Simulation summary

Co21Al2B6 (space group Fm-3m); r²SCAN; density: 8.04 g/cm³; energy above competing phases: 32 meV/atom; cohesive energy: 5.11 eV/atom; states at Fermi level: 0.84 per eV per atom
AlLaMgN4Si (space group P31, No. 144); r²SCAN; shear modulus: 100 GPa; Young's modulus: 248 GPa
Bi4Ca3Cr2O19(0001) (space group R-3, No. 148); r2SCAN+rVV10 (remark: from the mean of two faces 2.3 eV apart); semilocal ionisation energy: 7.49 eV; semilocal electron affinity: 5.62 eV
Lu3N11Si6 (space group P4bm, No. 100); r²SCAN; magnetic moment: 0.0 μB per atom